* zinc-blende gallium arsenide (F-43m, cubic), tantalum interstitial defect, charge state +2, 3 unpaired electrons: PBEsol (partly with r2SCAN force constants) + T-matrix (remark: not checked against measurements; the defect's scattering is probably a little low; a charged defect's resonance can depend on the cell's size; leaves out scattering by the defect's spin or reorientation) lowest resonant phonon-scattering frequency (sharp or broad, from the scattering phase shifts) 2.0 THz
* zinc-blende silicon carbide, titanium interstitial defect, net charge +4 e: PBEsol (partly with r2SCAN force constants) + T-matrix (remark: not checked against measurements; the defect's scattering is probably a little low; a charged defect's resonance can depend on the cell's size; from a small supercell, whose images affect the defect strongly) lowest resonant phonon-scattering frequency (sharp or broad, from the scattering phase shifts) 7.5 THz
* rhombohedral ZnInGaO4 (indium gallium zinc oxide) (R3m, rhombohedral), boron interstitial defect, ordered host, defect in charge state +3: r2SCAN + T-matrix (remark: not checked against measurements; the defect's scattering is probably a little low; a charged defect's resonance can depend on the cell's size; the real, disordered material conducts heat much less well) lowest resonant phonon-scattering frequency (sharp or broad, from the scattering phase shifts) 2.0 THz
* wurtzite zinc oxide, O vacancy, charge state q = 0: PBEsol (partly with r2SCAN force constants) + T-matrix (remark: not checked against measurements; a lower structure may have been missed; this charge state may not be the stable one) lowest resonant phonon-scattering frequency (sharp or broad, from the scattering phase shifts) 2.6 THz
* α-gallium nitride, boron atom occupying a gallium lattice site, charge state q = 0: HSE06 (partly with r2SCAN force constants) + T-matrix (remark: not checked against measurements; from a small supercell, whose images affect the defect strongly) lowest resonant phonon-scattering frequency (sharp or broad, from the scattering phase shifts) 7.7 THz
* cubic C (carbon) (Fd-3m, cubic), fluorine interstitial defect, zero net charge, N↑ − N↓ = 1: HSE06 (partly with r2SCAN force constants) + T-matrix (remark: not checked against measurements; leaves out scattering by the defect's spin or reorientation; from a small supercell, whose images affect the defect strongly; rough, as an atom is too loosely held to be harmonic) lowest resonant phonon-scattering frequency (sharp or broad, from the scattering phase shifts) 3.1 THz
* MgO (Fm-3m), In on Mg's site, charge +1: r2SCAN + T-matrix (remark: not checked against measurements; the defect's scattering is probably a little low; a charged defect's resonance can depend on the cell's size) lowest resonant phonon-scattering frequency (sharp or broad, from the scattering phase shifts) 5.1 THz
* β-silicon nitride, strontium atom occupying a silicon lattice site, net charge -2, off-centre Sr in the optimised geometry, akin to an interstitial with an adjacent vacancy: PBEsol (partly with r2SCAN force constants) + T-matrix (remark: not checked against measurements; the defect's scattering is probably a little low; a charged defect's resonance can depend on the cell's size; this method makes the pure crystal's conductivity far too high) lowest resonant phonon-scattering frequency (sharp or broad, from the scattering phase shifts) 2.6 THz
* zinc-blende GeSi (F-43m), Br on Ge's site, ordered model, charge +1: r2SCAN + T-matrix (remark: not checked against measurements; rough, as its electronic state depends on the k-points; the real, disordered material conducts heat much less well; rough, as an atom is too loosely held to be harmonic) lowest resonant phonon-scattering frequency (sharp or broad, from the scattering phase shifts) 1.6 THz
* diamond-cubic germanium (Fd-3m, cubic), hydrogen on a lattice site, net charge -3, off-centre H in the optimised geometry, akin to an interstitial with an adjacent vacancy: HSE06 (partly with r2SCAN force constants) + T-matrix (remark: not checked against measurements; rough, as its electronic state depends on the k-points; rough, as an atom is too loosely held to be harmonic) lowest resonant phonon-scattering frequency (sharp or broad, from the scattering phase shifts) 1.8 THz
* zinc-blende InP (F-43m), interstitial Au, charge +1: HSE06 (partly with r2SCAN force constants) + T-matrix (remark: not checked against measurements; the defect's scattering is probably a little low; a charged defect's resonance can depend on the cell's size; rough, as an atom is too loosely held to be harmonic) lowest resonant phonon-scattering frequency (sharp or broad, from the scattering phase shifts) 0.88 THz